Q: What does r2SCAN meta-GGA give for a (112)-oriented surface of Fe-Ga compound Fe7Ga (P4/mmm, no. 123)?
A: The work function is 4.75 eV.

Q: What does r2SCAN meta-GGA give for a Si_i center in C3 N2 Ti8 (C2/m, no. 12) (remark: with one N atom pushed out of its site, with the framework broken)?
A: The binding energy of one added Si atom is -1.59 eV.